Computed values

formula; symmetry; system; method; remark; static dielectric constant ε0; observed
NbCoPb; F-43m, #216; -; DFT-LDA; doubtful; 37.6; -
Sr2CdO2ClBr; I4mm, #107; -; r²SCAN+D3(BJ); -; 17.0; -
ordered In0.25Al0.75P0.25As0.75; Pmm2, #25; pressure: 4 GPa; r2SCAN meta-GGA; -; 10.6; -
huanzalaite (magnesium tungstate); -; -; DFT (PBEsol); -; 13.8; static permittivity 18 (298 K, component eps11, 5-500 kHz)
baddeleyite-type NbNO; P21/c; +1% biaxial strain in the (010) plane; r2SCAN meta-GGA; -; 29.8; -
TlGaCl2F4; C2/m, #12; -; r2SCAN meta-GGA; -; 11.0; -
KMg2InSe2S2; Fmm2, #42; -; DFT (PBEsol); -; 8.2; -
Cs2HOCl; P21/m, #11; using the Rb2HOCl cell parameters; r²SCAN+D3(BJ)-ATM; -; 6.0; -
RbAcTe2; P63/mmc, #194; -; DFT (PBEsol); -; 11.9; -
Mg3In2O6; R3m, #160; -; DFT (PBEsol); -; 11.5; -
CsIrTe2; R-3m, #166; +2.25% axial strain along [0001] at fixed cross-section; DFT (PBEsol); doubtful; 16.6; -
Ra4AsP3H4; R3m, #160; -; DFT (PBEsol); doubtful; 16.1; -
SrClBr; R-3m, #166; +1% (11-20) biaxial strain; DFT (PBEsol); -; 8.4; -
Ca6ZrSe8; Fm-3m, #225; -2.4% (111) biaxial strain; DFT (PBEsol); -; 13.5; -
ZnHfS2O; Cc, #9; -; DFT (PBEsol); -; 33.7; -
CaMgAsO4F; C2/c; at 4 GPa; r2SCAN meta-GGA; -; 9.8; -
Ba2SrPbTe3S; Pm, #6; -; r2SCAN meta-GGA; -; 15.8; -
LaCuOTe; P4/nmm; -; DFT (PBEsol); doubtful; 20.4; -
Na3H2At; I4/mmm, #139; -; r2SCAN meta-GGA; -; 10.2; -
wurtzite magnesium selenide; -; +1% (0001) biaxial strain; r2SCAN meta-GGA; -; 6.8; -
Cs2TiI2Br4; I4/mmm, #139; -; r²SCAN+D3(BJ)-ATM; -; 7.7; -
Bi6WO12; R-3, #148; applied [1-100]–[11-20] shear of +4.5%; DFT (PBEsol); -; 59.3; -
YAl3O6; R-3, #148; -; r2SCAN meta-GGA; -; 12.8; -
CdHfN2; R-3m, #166; -; GAM; -; 219.6; -